{"compound": "3C-SiC", "space_group": "F-43m", "system": "Cu on Si's site, 3C polytype, charge -2, spin 1/2, about C1 symmetry, nucleus: C with 3 Si at 1.81 to 1.84 Å and 1 Cu at 2.01 Å, 2.01 Å from the atom with the most spin", "method": "PBEsol on HSE06 geometries", "A_iso(¹³C) [MHz]": 21.0, "anisotropic ¹³C HFC A_aniso (A∥ = A_iso + 2A_aniso) [MHz]": 13.6, "atomic spin population (Voronoi partitioning) [electrons]": 0.145}
{"compound": "C", "space_group": "Fd-3m", "system": "Nb on C's site, charge 0, spin 1/2, about D2d symmetry, nucleus: C with 4 C at 1.54 to 1.56 Å, 2.96 Å from the atom with the most spin, mean of 4 alike", "method": "r2SCAN on HSE06 geometries", "remark": "in a test radical the isotropic part was over 25% off the all-electron value", "A_iso(¹³C) [MHz]": -2.28, "anisotropic ¹³C HFC A_aniso (A∥ = A_iso + 2A_aniso) [MHz]": 0.53}